Calculated properties

rhombohedral Hg5O (R-3m, rhombohedral); r²SCAN+rVV10; solar absorptance αs (flat surface): 41 %; −ε1/ε2 at 633 nm: 1.25; power reflection coefficient at 633 nm: 39 %; visible light transmittance of a film 10 nm thick: 45 %; polarization contrast in reflectance at 633 nm: 72 points; ωp,mid/ωp,max (principal values): 0.89
monoclinic CsKO (C2/m, monoclinic); HSE06 with spin-orbit coupling; difference between the direct and fundamental band gaps (HSE06+SOC): 0.06 eV; HSE06 band gap reduction due to spin-orbit coupling: 0.00 eV
As4S4 (C2/c); r²SCAN+D4; net spin moment: 0.00 μB/atom
delafossite CuGaO2 (R-3m, rhombohedral), gap: HSE06, wavelength: 290, thickness: 500; r²SCAN+rVV10 with independent particles and HSE06's gap; polarization-dependent absorption edge shift: 0.05 eV; absorption coefficient at 290 nm: 0.32 per μm; theoretical maximum solar cell efficiency for a film 500 nm thick: 0.0 %; high-frequency dielectric constant ε∞ in the independent-particle approximation: 4.59
orthorhombic PtTiO4 (Cmmm, orthorhombic), start: HSE06; GW (G₀W₀@HSE06); calculated Eg: 1.72 eV
monoclinic Nd2Si2O7 (P21/c, monoclinic); r²SCAN (remark: 4f levels left out); calculated minimum direct energy gap: 5.23 eV
monoclinic NaNb3O8 (Cm, monoclinic); r²SCAN; low-frequency dielectric constant: 45.8
primitive tetragonal YRh4B4; r²SCAN; enthalpy of formation: -0.64 eV per atom
monoclinic BeC2N3Te (C2/m, monoclinic); r²SCAN+rVV10; net spin moment: 0.00 μB/atom
rhombohedral Mg3Hg3CdPb (R-3m, rhombohedral); GGA-PBEsol; net spin moment: 0.00 μB/atom
tetragonal GeO2 (I41/amd, tetragonal); r²SCAN; net spin moment: 0.00 μB/atom
cubic BaCu13 (Fm-3c, cubic); r²SCAN; calculated density: 8.19 g/cm³; energy above the convex hull of competing phases: -3 meV/atom; crystal binding energy relative to isolated atoms: 3.77 eV per atom; D(EF): 0.33 per eV per atom